Computed values

According to PBE, Pb2ZrSnO6 (space group Amm2) (-2% biaxial strain in the (001) plane) has a hole mass (harmonic mean over directions) of 0.609 m_e.
According to BLYP, LiLaTi2O6 (space group I-42m) has a hole mass (harmonic mean over directions) of 2.278 m_e.
According to GLLB-SC, a sheet of PtPdSe2S2 has a hole mass (harmonic mean over directions) of 0.986 m_e.
According to PBE, Li8SnO6 (space group R-3) (remark: doubtful) has a hole mass (harmonic mean over directions) of 1.306 m_e.
At the PBE level, BaTe2 (space group I4/mcm) shows a hole mass (harmonic mean over directions) of 0.380 m_e.
At the r2SCAN level, GaAlB2N4 (space group Pmm2) (remark: doubtful) shows a hole mass (harmonic mean over directions) of 1.166 m_e.
According to PBEsol, NaI (space group Fm-3m) (-4.5% uniaxial strain along [111], other dimensions held) has a hole mass (harmonic mean over directions) of 0.687 m_e, an energy relative to the unstrained cell of 6.202 meV/atom and a uniaxial stress, positive in tension of -1.289 GPa.
According to BLYP, MgZn4S5 (space group R3m) (at 8 GPa) has a hole mass (harmonic mean over directions) of 0.458 m_e.
According to PBE, K2TaNbO6 (space group R3m) (+1.5% biaxial strain in the (0001) plane) (remark: doubtful) has a hole mass (harmonic mean over directions) of 1.664 m_e.
According to PBE, LaGaO3 (space group Imma) (+1.5% uniaxial strain along [001]) (remark: doubtful) has a hole mass (harmonic mean over directions) of 1.596 m_e.
At the RPBE level, scheelite-type AgReO4 (remark: doubtful) shows a hole mass (harmonic mean over directions) of 3.415 m_e.
At the r2SCAN level, Cs3LuBr6 (space group Fm-3m) (at 1 GPa) (remark: doubtful) shows a hole mass (harmonic mean over directions) of 2.432 m_e.
At the LDA level, SnGe3Se4 (space group Pm) (-2% uniaxial strain along [100]) (remark: doubtful: the gap is so narrow that the bands may be inverted) shows a hole mass (harmonic mean over directions) of 0.378 m_e.
At the SCAN level, Cs2AgYCl6 (space group P4/mmm) shows a hole mass (harmonic mean over directions) of 0.565 m_e.
At the GLLB-SC level, a sheet of GeBiInTe4 (-1% biaxial strain in its plane) (remark: doubtful) shows a hole mass (harmonic mean over directions) of 0.340 m_e.
According to PBE, BaTiO3 (space group I4/m) (-1% biaxial strain in the (001) plane) has a hole mass (harmonic mean over directions) of 2.360 m_e, an energy relative to the unstrained cell of 1.184 meV/atom and a mean in-plane stress, positive in tension of -0.999 GPa.
According to PBEsol, theta-Al2O3 (at 10 GPa) has a hole mass (harmonic mean over directions) of 3.476 m_e.
At the r2SCAN level, AlPb2TaO6 (space group Fm-3m) shows a hole mass (harmonic mean over directions) of 0.464 m_e.
According to WC, phosgenite-type Pb2CO3Br2 (at 2.5 GPa) has a hole mass (harmonic mean over directions) of 0.787 m_e.
At the revPBE level, InGa4AlN6 (space group P3m1) shows a hole mass (harmonic mean over directions) of 0.633 m_e.
At the PBEsol level, WMoO6 (space group Fm-3m) (-2.4% biaxial strain in the (001) plane) (remark: doubtful: the gap is so narrow that the bands may be inverted) shows a hole mass (harmonic mean over directions) of 1.613 m_e.
At the r2SCAN+rVV10 level, cubic SnTiO3 shows a hole mass (harmonic mean over directions) of 0.362 m_e.
At the PBE level, KInS2 (space group R-3m) shows a hole mass (harmonic mean over directions) of 0.691 m_e.
According to LDA, Pb2AlNbO6 (space group P4/mmm) has a hole mass (harmonic mean over directions) of 0.424 m_e, a shear modulus (Hill average) of 111.5 GPa, a Young's modulus (Hill average) of 281.9 GPa, an elastic constant C11 of 369.0 GPa and an elastic constant C12 of 118.4 GPa.
At the PBE level, BiSbSe3 (space group Cc) shows a hole mass (harmonic mean over directions) of 0.681 m_e.
According to revPBE, a 2D sheet of Sn3SSe5 (+1% biaxial strain in its plane) has a hole mass (harmonic mean over directions) of 0.393 m_e.
According to RPBE, InGaAlN3 (space group Imm2) has a hole mass (harmonic mean over directions) of 0.555 m_e.
At the AM05 level, In5Al2P4As3 (space group R3m) (remark: doubtful: the gap is so narrow that the bands may be inverted) shows a hole mass (harmonic mean over directions) of 0.096 m_e.
According to PBEsol, YScAlN3 (space group P3m1) (remark: doubtful: the gap is so narrow that the bands may be inverted) has a hole mass (harmonic mean over directions) of 0.425 m_e.
At the PBE level, ZrHfO4 (space group P-4m2) (remark: doubtful) shows a hole mass (harmonic mean over directions) of 1.542 m_e.
At the PBE level, Ga5AlPAs5 (space group P3m1) (+1.5% uniaxial strain along [1-100]) shows a hole mass (harmonic mean over directions) of 0.086 m_e, an energy relative to the unstrained cell of 1.664 meV/atom and a uniaxial stress, positive in tension of 1.627 GPa.
At the PBE level, CaCd2P2 (space group P-3m1) (at 3 GPa) shows a hole mass (harmonic mean over directions) of 0.187 m_e.